Relaxed structures from a DFT study of CH2N adsorbed on Al/Cu-terminated θ-CuAl2(101)

They can include metastable forms and reference structures, such as a clean host or a free molecule. Learned potentials proposed many of the starting structures, and made any amorphous part.

A slab (Al48CCu24H2N), relaxed in rev-vdW-DF2 with the first 30 atoms held:
76
Lattice="12.0884 0 0 -3.0221 11.6434 0 0 0 22.5" pbc="T T F"
Al 3.979 2.763 6
Al 10.023 2.763 6
Al 0.957 6.644 6
Al 7.001 6.644 6
Al -2.065 10.525 6
Al 3.979 10.525 6
Cu 0 1.254 6.348
Cu 6.044 1.254 6.348
Cu 3.022 5.135 6.348
Cu 9.066 5.135 6.348
Cu 0 9.016 6.348
Cu 6.044 9.016 6.348
Al 0.957 3.626 6.696
Al 7.001 3.626 6.696
Al 3.979 7.507 6.696
Al 10.023 7.507 6.696
Al 0.957 11.388 6.696
Al 7.001 11.388 6.696
Al 2.065 1.235 7.896
Al 8.11 1.235 7.896
Al -0.957 5.116 7.896
Al 5.088 5.116 7.896
Al 2.065 8.997 7.896
Al 8.11 8.997 7.896
Cu 3.022 3.607 8.244
Cu 9.066 3.607 8.244
Cu 0 7.488 8.244
Cu 6.044 7.488 8.244
Cu 3.022 11.369 8.244
Cu 9.066 11.369 8.244
Al 5.079 2.091 8.586
Al 11.114 2.099 8.586
Al 2.047 5.95 8.563
Al 8.088 5.952 8.599
Al -0.982 9.848 8.58
Al 5.04 9.841 8.614
Al 0.961 3.585 9.747
Al 7.015 3.565 9.747
Al 4.001 7.417 9.707
Al 0.916 11.352 9.741
Al 10.006 7.441 9.76
Al 7.016 11.335 9.752
Cu 3.01 2.065 10.127
Cu 9.06 2.052 10.133
Cu -0.007 5.93 10.122
Cu 6.036 5.907 10.148
Cu 9.065 9.804 10.143
Cu 2.933 9.811 10.207
Al 6.992 0.523 10.506
Al 0.928 0.593 10.461
Al 4.049 4.331 10.479
Al 10.022 4.434 10.525
Al 6.971 8.247 10.494
Al 0.991 8.223 10.576
Al 2.09 5.8 11.588
Al 5.066 9.824 11.622
Al 5.03 1.958 11.717
Al 11.079 2.08 11.662
Al 8.098 5.85 11.685
Al -1.236 9.969 11.876
Cu 2.963 0.506 12.007
Cu 9.126 0.453 12.017
Cu 6.09 4.257 12.03
Cu 3.224 8.113 11.959
Cu 8.967 8.152 12.016
Cu 0.002 4.429 12.065
Al 7.765 2.54 12.331
Al 1.658 2.618 12.333
Al -0.991 6.867 12.331
N 0.034 8.596 12.278
Al 1.801 10.588 12.337
Al 4.741 6.299 12.375
Al 7.717 10.287 12.355
C 0.986 8.999 13.357
H 1.616 8.146 13.678
H 0.457 9.366 14.255

A slab (Al48CCu24H2N), relaxed in rev-vdW-DF2 with the first 30 atoms held:
76
Lattice="12.0884 0 0 -3.0221 11.6434 0 0 0 22.5" pbc="T T F"
Al 3.979 2.763 6
Al 10.023 2.763 6
Al 0.957 6.644 6
Al 7.001 6.644 6
Al -2.065 10.525 6
Al 3.979 10.525 6
Cu 0 1.254 6.348
Cu 6.044 1.254 6.348
Cu 3.022 5.135 6.348
Cu 9.066 5.135 6.348
Cu 0 9.016 6.348
Cu 6.044 9.016 6.348
Al 0.957 3.626 6.696
Al 7.001 3.626 6.696
Al 3.979 7.507 6.696
Al 10.023 7.507 6.696
Al 0.957 11.388 6.696
Al 7.001 11.388 6.696
Al 2.065 1.235 7.896
Al 8.11 1.235 7.896
Al -0.957 5.116 7.896
Al 5.088 5.116 7.896
Al 2.065 8.997 7.896
Al 8.11 8.997 7.896
Cu 3.022 3.607 8.244
Cu 9.066 3.607 8.244
Cu 0 7.488 8.244
Cu 6.044 7.488 8.244
Cu 3.022 11.369 8.244
Cu 9.066 11.369 8.244
Al 5.091 2.092 8.592
Al 11.116 2.075 8.592
Al 2.056 5.956 8.608
Al 8.066 5.953 8.587
Al -0.977 9.842 8.593
Al 5.082 9.86 8.591
Al 10.025 7.438 9.749
Al 3.97 7.494 9.7
Al 0.965 11.336 9.748
Al 0.968 3.557 9.761
Al 7.012 3.569 9.822
Al 7.024 11.322 9.762
Cu 3.013 2.047 10.145
Cu 9.059 2.027 10.143
Cu -0.011 5.923 10.146
Cu 3.005 9.815 10.132
Cu 9.049 9.795 10.143
Cu 6.001 5.928 10.183
Al 0.957 0.494 10.506
Al 7.045 0.463 10.482
Al 10.062 4.343 10.503
Al 4.012 4.374 10.505
Al 6.983 8.243 10.528
Al 0.947 8.28 10.492
Al 8.117 5.88 11.548
Al 5.071 1.952 11.604
Al 11.084 1.986 11.657
Al 2.024 5.9 11.665
Al 5.004 9.719 11.711
Al -1.013 9.765 11.661
Cu 3.034 0.435 12.027
Cu 9.108 0.376 12.031
Cu 0.035 4.307 12.036
Cu 2.964 8.24 12.023
Cu 9.098 8.178 12.031
Cu 6.142 4.236 12.133
Al 4.674 6.596 12.247
Al 1.656 2.508 12.345
Al -1.338 6.402 12.343
Al 7.704 10.236 12.349
Al 1.655 10.319 12.344
Al 7.734 2.411 12.371
N 5.445 5.467 13.534
C 5.551 5.485 14.804
H 6.077 4.682 15.345
H 5.125 6.3 15.413

A slab (Al48CCu24H2N), relaxed in rev-vdW-DF2 with the first 30 atoms held:
76
Lattice="12.0884 0 0 -3.0221 11.6434 0 0 0 22.5" pbc="T T F"
Al 3.979 2.763 6
Al 10.023 2.763 6
Al 0.957 6.644 6
Al 7.001 6.644 6
Al -2.065 10.525 6
Al 3.979 10.525 6
Cu 0 1.254 6.348
Cu 6.044 1.254 6.348
Cu 3.022 5.135 6.348
Cu 9.066 5.135 6.348
Cu 0 9.016 6.348
Cu 6.044 9.016 6.348
Al 0.957 3.626 6.696
Al 7.001 3.626 6.696
Al 3.979 7.507 6.696
Al 10.023 7.507 6.696
Al 0.957 11.388 6.696
Al 7.001 11.388 6.696
Al 2.065 1.235 7.896
Al 8.11 1.235 7.896
Al -0.957 5.116 7.896
Al 5.088 5.116 7.896
Al 2.065 8.997 7.896
Al 8.11 8.997 7.896
Cu 3.022 3.607 8.244
Cu 9.066 3.607 8.244
Cu 0 7.488 8.244
Cu 6.044 7.488 8.244
Cu 3.022 11.369 8.244
Cu 9.066 11.369 8.244
Al 5.033 2.072 8.612
Al 11.12 2.098 8.575
Al 2.052 5.973 8.576
Al 8.076 5.965 8.568
Al -0.989 9.828 8.566
Al 5.098 9.848 8.626
Al 6.996 3.581 9.746
Al 10.035 7.437 9.7
Al 0.972 11.298 9.742
Al 0.954 3.591 9.771
Al 3.989 7.441 9.758
Al 7.016 11.364 9.758
Cu 9.037 2.055 10.119
Cu -0.002 5.939 10.134
Cu 6.028 5.931 10.14
Cu 3.022 9.796 10.145
Cu 2.916 2.022 10.2
Cu 9.047 9.799 10.151
Al 6.906 0.534 10.473
Al 3.965 4.395 10.488
Al 10.037 4.451 10.456
Al 1.026 8.22 10.476
Al 6.997 8.255 10.515
Al 0.964 0.406 10.592
Al 8.058 5.86 11.636
Al -0.941 9.67 11.58
Al 5.005 2.071 11.672
Al 2.027 5.87 11.668
Al 5.022 9.748 11.717
Al 10.801 2.229 11.845
Cu 3.189 0.382 12.011
Cu 8.898 0.425 11.958
Cu 6.057 4.326 12.024
Cu 0.021 4.359 12.035
Cu 9.082 8.144 11.958
Cu 3.064 8.161 12.036
N 0.14 1.054 12.25
Al 7.685 2.547 12.347
Al -1.327 6.437 12.335
Al 4.697 6.396 12.348
Al 7.711 10.366 12.273
Al 1.55 2.461 12.405
Al 1.689 10.193 12.375
C 11.933 0.038 13.292
H -2.247 11.183 13.628
H 11.443 0.49 14.171

A slab (Al48CCu24H2N), relaxed in rev-vdW-DF2 with the first 30 atoms held:
76
Lattice="12.0884 0 0 -3.0221 11.6434 0 0 0 22.5" pbc="T T F"
Al 3.979 2.763 6
Al 10.023 2.763 6
Al 0.957 6.644 6
Al 7.001 6.644 6
Al -2.065 10.525 6
Al 3.979 10.525 6
Cu 0 1.254 6.348
Cu 6.044 1.254 6.348
Cu 3.022 5.135 6.348
Cu 9.066 5.135 6.348
Cu 0 9.016 6.348
Cu 6.044 9.016 6.348
Al 0.957 3.626 6.696
Al 7.001 3.626 6.696
Al 3.979 7.507 6.696
Al 10.023 7.507 6.696
Al 0.957 11.388 6.696
Al 7.001 11.388 6.696
Al 2.065 1.235 7.896
Al 8.11 1.235 7.896
Al -0.957 5.116 7.896
Al 5.088 5.116 7.896
Al 2.065 8.997 7.896
Al 8.11 8.997 7.896
Cu 3.022 3.607 8.244
Cu 9.066 3.607 8.244
Cu 0 7.488 8.244
Cu 6.044 7.488 8.244
Cu 3.022 11.369 8.244
Cu 9.066 11.369 8.244
Al 5.056 2.079 8.597
Al 11.123 2.074 8.609
Al 2.042 5.962 8.592
Al 8.091 5.972 8.575
Al 5.059 9.84 8.591
Al -0.972 9.853 8.585
Al 7.01 3.556 9.748
Al 3.994 7.452 9.733
Al 10.036 7.45 9.737
Al 0.943 3.585 9.776
Al 0.957 11.333 9.768
Al 7.006 11.325 9.751
Cu 9.044 2.03 10.14
Cu 6.049 5.921 10.126
Cu 9.046 9.798 10.137
Cu 2.991 2.067 10.165
Cu 0.012 5.916 10.19
Cu 2.986 9.781 10.157
Al 0.978 0.476 10.494
Al 6.998 0.47 10.508
Al 4.022 4.392 10.466
Al 9.977 4.378 10.508
Al 6.99 8.274 10.49
Al 0.961 8.194 10.563
Al 11.085 1.936 11.649
Al -1.009 9.752 11.642
Al 5.042 1.989 11.653
Al 8.035 5.908 11.656
Al 5.026 9.741 11.662
Al 2.115 5.773 11.752
Cu 9.063 0.408 12.027
Cu 6.077 4.295 12.018
Cu 3.039 8.142 12.042
Cu 9.046 8.216 12.03
Cu 3.035 0.428 12.051
Cu -0.218 4.289 12.08
Al 7.707 2.498 12.34
Al 1.776 2.575 12.318
Al -1.435 6.438 12.295
Al 4.772 6.443 12.298
Al 1.643 10.251 12.342
Al 7.701 10.297 12.34
N 1.631 4.377 13.062
C 0.72 4.669 14.019
H 0.625 5.702 14.374
H 0.331 3.89 14.687
